First-principles data

compound & case & functional & remark & log₁₀ of the barrier-crossing rate (s⁻¹ per free site) from the gas phase at 25 °C and 1 Torr & log₁₀ of the barrier-crossing rate (s⁻¹ per free site) from the gas phase at 250 °C and 1 Torr & log₁₀ of the barrier-crossing rate (s⁻¹ per free site) from the gas phase at 600 °C and 1 Torr & base-10 logarithm of the first-order rate constant in s⁻¹ for reaction of the adsorbed reactant at 25 °C & base-10 logarithm of the first-order rate constant in s⁻¹ for reaction of the adsorbed reactant at 250 °C \\
\hline
Ge(111), with one H on each top Ge atom & etch step (*Ge)SiH2Cl + HF(g) → *GeH + SiH2ClF(g) (HF breaking the last Si-Ge back bond), 1.25 nm² cell & transition-state theory on r²SCAN+rVV10 & this method missed its lab check on barriers & -17.0 & -8.6 & -4.0 & -11.6 & -1.7 \\